Computed values

With HSE, we obtain for Zn_Hf near the a-HfO2/a-InGaZnO4 interface (site 0.5 Å deep on the a-HfO2 side of interface 2, coordinated by 8 O, EF = E_VBM(a-InGaZnO4), μ_Zn and μ_Hf from bulk hcp Zn and hcp Hf) (remark: one site in one model; a hybrid's energy for a metal is a doubtful reference; not checked against measurements) a formation energy (charge -1) of 11.31 eV and a formation energy (charge -2) of 13.09 eV.
With HISS, we obtain for V_O near the a-Al2O3/1L-WSe2 interface (4.3 Å deep in amorphous Al2O3 from interface 2, site coordinated to 3 Al, EF = 0 measured from the VBM of 1L WSe2, molecular O2 reference) (remark: one site in one model; not checked against measurements) a formation energy (charge +1) of 5.13 eV and a formation energy (charge 0) of 6.55 eV.
With optB88-vdW//rev-vdW-DF2, we obtain for CH3CH(CH3)NCHCNCH(CH3)CH3 adsorbed on (100)-oriented CoSi with Co/Si termination after predeposition of 12.8 Si atoms/nm² (surface cell area 1.56 nm²) (remark: the same calculation in rev-vdW-DF2 missed its lab check on clean surfaces) a formation energy (against CH4(g), NH3(g) and H2(g)) of 5.66 eV and a change in adsorption energy from the clean surface (positive if weaker) of 0.23 eV.
With r²SCAN, we obtain for a-La2O3/a-SiO2 interface with a nearby oxygen vacancy (z = 0.1 Å into a-SiO2 (z = 0 at interface 2), bonding neighbors: 2 La, 1 Si, EF = 0 at the a-La2O3 VBM, O2 molecules as chemical potential reference) (remark: one site in one model; not converged with the cell's size; not checked against measurements) a formation energy (charge +1) of 3.44 eV and a formation energy (charge 0) of 5.43 eV.
With rev-vdW-DF2, we obtain for HCOO on CH2CHCHCH2-precovered Mo(110) (1.8 CH2CHCHCH2/nm²) (surface cell area 1.12 nm²) (remark: this method missed its lab check on clean surfaces; the layer has a lower arrangement that the search missed) a formation energy (against H2O(g), CH4(g) and H2(g)) of -0.28 eV and a change in adsorption energy from the clean surface (positive if weaker) of -0.13 eV.
Calculations on an O vacancy near the interface of SiO2 on the polar faces of Al0.25Ga0.75N (1.4 Å into the amorphous SiO2 from interface 1, the metal face, (0001), of Al0.25Ga0.75N against SiO2, at a site bonded to 1 Ga + 2 Si, Fermi level at the VBM of Al0.25Ga0.75N, against O2 molecules) with HISS (remark: one site in one model; includes a wider rearrangement of the stack; not checked against measurements) yield a formation energy (charge -1) of 9.43 eV and a formation energy (charge -2) of 12.95 eV.
Calculations on atomic H adsorbed on Ru/Si-terminated CsCl-type RuSi(110) precovered with 14.4 H per nm² (surface cell area 0.97 nm²) with r2SCAN+rVV10//rev-vdW-DF2 (remark: the same calculation in rev-vdW-DF2 missed its lab check on clean surfaces) yield a formation energy (against H2(g)) of -0.17 eV and a change in adsorption energy from the clean surface (positive if weaker) of 0.11 eV.
Calculations on Zn_Al near the a-Al2O3/a-InGaZn4O7 interface (5.1 Å into the amorphous Al2O3 from interface 2, at a site bonded to 5 O, Fermi level at the VBM of amorphous InGaZn4O7, against hcp Zn and fcc Al) with HSE (remark: one site in one model; a hybrid's energy for a metal is a doubtful reference; not checked against measurements) yield a formation energy (charge 0) of 5.86 eV and a formation energy (charge -1) of 6.91 eV.
With rev-vdW-DF2, we obtain for SiH3SiHSiH3 on Si-terminated TaSi2(10-12) with 9.2 Cl atoms per nm² preadsorbed (surface cell area 1.53 nm²) (remark: this method missed its lab check on clean surfaces; the surface itself rearranges; the layer rearranges into a higher form than its reference, and a lower one may exist; the layer has a lower arrangement that the search missed; may include a further rebuilding of the surface; the layer is metastable) a formation energy (against SiH4(g) and H2(g)) of 0.48 eV.
Calculations on Ga_Si near the Si3N4/GaN heterointerface on the polar faces (0.8 Å into the amorphous Si3N4 from interface 2, the N face, (000-1), of GaN against Si3N4, at a site bonded to 4 N, Fermi level at the VBM of GaN, against α-Ga and Si) with HSE (remark: one site in one model; a hybrid's energy for a metal is a doubtful reference; not checked against measurements) yield a formation energy (charge 0) of 3.51 eV and a formation energy (charge -1) of 4.32 eV.
Calculations on a Ga vacancy near the Si3N4/Al0.25Ga0.75N interface, polar faces (5.8 Å into the Al0.25Ga0.75N from interface 1, the metal face, (0001), of Al0.25Ga0.75N against Si3N4, at a site bonded to 4 N, Fermi level at the VBM of Al0.25Ga0.75N, against α-Ga) with r²SCAN (remark: one site in one model; not checked against measurements) yield a formation energy (charge 0) of 7.44 eV, a formation energy (charge -1) of 8.57 eV, a formation energy (charge -2) of 10.05 eV and a formation energy (charge -3) of 12.01 eV.
With HISS, we obtain for Cl_i defect in amorphous In-Ga-Zn oxide, cation ratio In:Ga:Zn = 3:2:1 (mean over sites, EF = Ec, versus ½Cl2) (remark: a learned potential made the glass; not checked against measurements) a formation energy (charge -1) of -1.12 eV.
Calculations on SiCl3 adsorbed on Si-terminated PtSi(011) (axes b < a < c) with 5.1 Cl per nm² adsorbed beforehand (surface cell area 1.58 nm²) with RPBE//rev-vdW-DF2 (remark: the same calculation in rev-vdW-DF2 missed its lab check on clean surfaces; the surface itself rearranges; the layer rearranges into a higher form than its reference, and a lower one may exist) yield a formation energy (against HCl(g), SiH4(g) and H2(g)) of -0.57 eV and a change in adsorption energy from the clean surface (positive if weaker) of 2.00 eV.
Calculations on SiHI2 coadsorbed with a pre-existing acetylacetonate adlayer (1.9 acac per nm²) on a Ni/Si-terminated NiSi(111) slab (1.54 nm² cell, acac: acetylacetonate) with rev-vdW-DF2 (remark: this method missed its lab check on clean surfaces) yield a formation energy (against HI(g), SiH4(g) and H2(g)) of -2.49 eV.
With rev-vdW-DF2, we obtain for COH/Rh(100) (remark: this method missed its lab check) a formation energy (against CH4(g), H2O(g) and H2(g)) of 0.75 eV.
With r²SCAN, we obtain for O interstitial near the amorphous Al2O3/amorphous In3GaZn2O8 interface (0.3 Å into the amorphous Al2O3 from interface 1, bonded to 3 Al at charge 0, bonded to 3 Al + 1 In at charge -2, Fermi level at the VBM of amorphous In3GaZn2O8, against O2 molecules) (remark: one site in one model; not checked against measurements) a formation energy (charge -2) of 2.86 eV.
Calculations on interstitial H near the interface of Hf0.5Zr0.5O2/SiO2 on Si(001) (0.6 Å into the amorphous SiO2 from interface 2, the first interface of SiO2 with Hf0.5Zr0.5O2, bonded to 1 O at charge +1, bonded to 1 Hf at charge -1, Fermi level at the VBM of Si, against H2 molecules) with HISS (remark: one site in one model; not checked against measurements) yield a formation energy (charge +1) of -0.46 eV.
With HISS, we obtain for one Cl atom replacing one O atom in a-InGaZnO4 (O site with Ga, Zn and In neighbors at 1.86, 1.97 and 2.21 Å in the pristine host, Fermi level at the CBM, relative to ½Cl2 and ½O2) (remark: a learned potential made the glass; not checked against measurements; one site in one model; includes a lasting rearrangement of the glass) a formation energy (charge +1) of 2.16 eV.
Calculations on CH3N(CH3)CH2CH2NCH3 adsorbed on the (10-11) facet of Ni2Al3 with Al as the terminating layer with optB88-vdW//rev-vdW-DF2 (remark: the same calculation in rev-vdW-DF2 missed its lab check) yield a formation energy (against CH4(g), NH3(g) and H2(g)) of 2.62 eV.
Calculations on Al(CH3)2Cl2 on the Al-terminated (110) surface of D0₂₃ ZrAl3 with r2SCAN+rVV10//rev-vdW-DF2 (remark: the same calculation in rev-vdW-DF2 missed its lab check) yield a formation energy (against Al(s), CH4(g), HCl(g) and H2(g)) of -2.82 eV.
Calculations on adsorbed Ru(CH3NC(CH3)NCH2) on RuAl(110) with mixed Al/Ru termination with RPBE//rev-vdW-DF2 (remark: the same calculation in rev-vdW-DF2 missed its lab check) yield a formation energy (against Ru(s), CH4(g), NH3(g) and H2(g)) of 6.39 eV.
Calculations on Ir(CH2CHCHCH2)Cp adsorbed on Ir(111) precovered with 5.6 CO per nm² (surface cell area 1.61 nm²) with r2SCAN+rVV10//rev-vdW-DF2 (remark: the same calculation in rev-vdW-DF2 missed its lab check on clean surfaces) yield a formation energy (against Ir(CH2CHCHCH2)Cp(g)) of -1.30 eV and a change in adsorption energy from the clean surface (positive if weaker) of 0.04 eV.
With r²SCAN, we obtain for interstitial O near the interface of ZrO2/SiO2 on Si(001) (1.5 Å into the amorphous SiO2 from interface 3, the second interface of SiO2 with ZrO2, bonded to 1 O + 1 Si at charge 0, bonded to 2 Si at charge -2, Fermi level at the VBM of Si, against O2 molecules) (remark: one site in one model; not converged with the cell's size; not checked against measurements) a formation energy (charge -1) of 0.08 eV and a formation energy (charge -2) of -1.35 eV.
Calculations on adsorbed SiHF on the silicon-terminated (210) surface of HfSi (indexed with b < c < a) with rev-vdW-DF2 (remark: this method missed its lab check) yield a formation energy (against HF(g), SiH4(g) and H2(g)) of -1.77 eV.
Calculations on CCCC(CF)O adsorbate on Al/Cu-terminated θ-phase CuAl2(101) with rev-vdW-DF2 (remark: this method missed its lab check; the surface itself rearranges) yield a formation energy (against CH4(g), H2O(g), HF(g) and H2(g)) of 9.28 eV.
With HSE, we obtain for N-vacancy defect near the interface between Al2SiO5 and GaN(0001) (1.5 Å into the GaN from interface 1, the Ga face, (0001), of GaN against Al2SiO5, at a site bonded to 4 Ga, Fermi level at the VBM of GaN, against N2 molecules) (remark: one site in one model; not checked against measurements) a formation energy (charge 0) of 3.98 eV, a formation energy (charge -1) of 6.75 eV and a formation energy (charge -3) of 15.51 eV.
Calculations on N vacancy close to the Si(001)/Si2N2O interface (0.4 Å into the amorphous Si2N2O from interface 1, site bonded to 3 Si, EF at the VBM of Si, vs. N2 molecules) with HISS (remark: one site in one model; not checked against measurements) yield a formation energy (charge +1) of 1.31 eV, a formation energy (charge 0) of 3.03 eV and a formation energy (charge -1) of 4.35 eV.
With HSE, we obtain for O interstitial near the amorphous HfO2/amorphous Al2O3 interface (a-HfO2, 1.8 Å from interface 1, neighbours 2 Al + 1 O at q = +2, 4 Al at q = -2, EF = VBM of a-HfO2, μ from the O2 molecule) (remark: one site in one model; not converged with the cell's size; its depth differs with its charge; not checked against measurements) a formation energy (charge -1) of 3.19 eV and a formation energy (charge -2) of 4.45 eV.
With HSE, we obtain for O_i near Al2O3/Ga-terminated GaAs(001) (1.0 Å into the amorphous Al2O3 from interface 2, the lower cation-terminated (001) face of GaAs against Al2O3, bonded to 1 Al + 2 Ga at charge +2, bonded to 1 Al + 2 Ga at charge -2, Fermi level at the VBM of GaAs, against O2 molecules) (remark: one site in one model; the defect moves or rebonds away from this site; not checked against measurements) a formation energy (charge -2) of 0.26 eV.
Calculations on a missing Si atom near the SiO2/4H-SiC(1-100) interface (0.2 Å into the 4H-SiC from interface 2, at a site bonded to 3 C + 1 O, Fermi level at the VBM of 4H-SiC, against Si) with HSE (remark: one site in one model; not checked against measurements) yield a formation energy (charge -2) of 12.65 eV, a formation energy (charge -3) of 15.80 eV and a formation energy (charge -4) of 19.50 eV.
With RPBE//rev-vdW-DF2, we obtain for Al(N(CH3)2)Cl adsorbed on Al/Cu-terminated η2-CuAl(001) (axes b < c < a) (remark: the same calculation in rev-vdW-DF2 missed its lab check) a formation energy (against Al(s), CH4(g), NH3(g), HCl(g) and H2(g)) of 0.04 eV.
Calculations on O-vacancy defect near the interface between Al2O3 and In0.5Ga0.5As(110) (0.3 Å into the amorphous Al2O3 from interface 1, the upper (110) face of In0.5Ga0.5As against Al2O3, at a site bonded to 2 Al + 1 Ga, Fermi level at the VBM of In0.5Ga0.5As, against O2 molecules) with r²SCAN (remark: one site in one model; includes a wider rearrangement of the stack; not converged with the cell's size; not checked against measurements) yield a formation energy (charge 0) of 3.96 eV.